Compound  Symmetry  Case  Theory  Remark  Result
gas-phase dissociation ScEt2(OH) → ScEt2 + OH  -  -  B2GP-PLYP-D3(BJ)//ωB97X-D3(BJ)  not checked against measurements  BDE at 0 K 5.73 eV
NaCl-type BaO with 1 Mg substituted for Ba per 16 formula units  -  sp. gr. R3m, zero applied stress  DFT (PBEsol)  not checked against measurements  ω_min of the optical phonons at Γ (32-atom cell, nonanalytic term excluded) 48 cm^-1; highest long-wavelength optical phonon frequency (32-atom cell, no longitudinal-transverse splitting) 482 cm^-1
TS for the homogeneous vapor-phase exchange of ligands that converts NbH3F2 and SiH4 into NbH4F and SiH3F  -  singlet pathway  ωB97X-D3(BJ)  -  imaginary frequency ν‡ (absolute value) 278 cm^-1; length of the additional Nb-Si bond between the two reactants 2.66 Å; Mayer bond order of the additional Nb–Si bond between the two reactants 0.38; length of the additional Nb-H bond between the two reactants 2.22 Å; Mayer bond order of the additional Nb–H bond between the two reactants 0.17; net Hirshfeld charge on the first reactant moiety -0.07 e
bare Co(0001)  -  surface Co atom (bonded to 9 Co, and to 2 C of the adsorbate; 0.3 Å above the adsorbate-free surface's top heavy atom) beside intact adsorbed CoCp(CO)2, coverage 1.19 per nm²  r2SCAN on r2SCAN+rVV10 geometries  -  ground-state QTAIM charge of Co 0.20 e; Q_Bader of Co (final state, incl. core-hole charge) 0.09 e; ground-state spin moment on the cobalt atom 1.47 μ_B; spin magnetic moment localised on the cobalt site with the core-level vacancy present 0.24 μ_B
W2N  I41/amd, #141  unsupported 0.75-nm-thick nanosheet with (101) faces, made, 12 atomic layers thick, W termination on both surfaces, each cut 0.94 Å above the underlying N/W plane, T = 300 K, I ∥ [1-1-1]  PBEsol on rescaled r2SCAN geometries  not checked against measurements; functionals differ widely on its moments  ballistic conductance per width G/W at -0.2 eV relative to the Fermi level 4.47 G₀/nm; ballistic conductance per width G/W at -0.1 eV relative to the Fermi level 4.18 G₀/nm; ballistic conductance per width G/W at +0.1 eV relative to the Fermi level 4.71 G₀/nm; ballistic conductance per width G/W at +0.2 eV relative to the Fermi level 3.27 G₀/nm
single Mn adatom on single-layer WSe2 with its in-plane lattice constant expanded by 1.5% in both directions  -  -  HSE06+D3(BJ)//r2SCAN+rVV10  the same calculation in r2SCAN+rVV10 missed its lab check on metal adatoms  adatom adsorption energy E_ads (gas-phase atom as zero, negative if bound) -0.471 eV
bixbyite In2O3  Ia-3  Cd on In's site, charge 0, spin 1/2, on the In site with 6 O at a mean 2.19 Å, about C2 symmetry, nucleus: Cd with 6 O at 2.14 to 2.35 Å, part of the defect, 2.14 Å from the atom with the most spin  hybrid DFT (HSE06)  the isotropic part lacks core polarization  ¹¹¹Cd isotropic hyperfine coupling constant 641 MHz; anisotropic ¹¹¹Cd hyperfine coupling constant b (A∥ = a + 2b) 50.9 MHz
(La, P) co-doped monoclinic HfO2 (P21/c) with 3.12% La and 3.12% P on the cation sites  -  cell and ions relaxed to zero stress, single Hf30LaPO64 SQS cell  r2SCAN+rVV10  not checked against measurements  energy relative to the polar o-phase (Pca2_1) -27.5 meV per formula unit
amorphous TiSi2O6  -  one NO molecule, at one cell's bottleneck, in a ring of 7 Si and 7 O atoms, centred 1.76 Å from the nearest atom of the undisturbed glass, closest contact N to O 2.48 Å  transition-state theory on r2SCAN+rVV10  not checked against measurements; a learned potential made the glass; the search can miss sites where the gas takes an electron or reacts; may hold only below about 10^5 Pa; uncertain by an order of magnitude or more; a real film may be far more permeable  decadic logarithm of the gas permeability coefficient in mol·m⁻¹·s⁻¹·Pa⁻¹ for that cell at infinite dilution and 25 °C -26.6
HfO2  Pca21  Mg on Hf's site next to a vacancy of O, charge +1, spin 1/2, on the O site with 3 Hf at a mean 2.10 Å, about C1 symmetry, nucleus: O with 3 Hf at 2.09 to 2.12 Å, 2.62 Å from the atom with the most spin  PBEsol on HSE06 geometries  this charge is never the stable one; the electron may be partly the host's own  isotropic hyperfine interaction with the oxygen-17 nucleus -3.72 MHz; anisotropic ¹⁷O hyperfine coupling constant b (A∥ = a + 2b) -8.03 MHz; ¹⁷O quadrupole coupling constant 1.08 MHz; site spin magnetisation (Voronoi-cell integration) 0.049 electrons
Ti2AlC  P63/mmc, #194  MAX phase, uniaxial tension along [0001], all other stress components relaxed  RPBE  -  true tensile stress at 15% strain 22.2 GPa; true tensile stress at 17.5% strain 23.2 GPa; true tensile stress at 20% strain 23.9 GPa; true tensile stress at 22.5% strain 23.9 GPa; true tensile stress at 25% strain 23.7 GPa; true tensile stress at 27.5% strain 22.7 GPa
lone Zr adatom on stepped Ru(0001) at the B step (triangular microfacet)  -  -  DFT (PBEsol)  -  distance to the closest Ru atom at the foot of the step 2.56 Å; net Bader charge at the bottom of the step 1.21 e; absolute value of the Hirshfeld magnetic moment at the step's foot 0.00 μ_B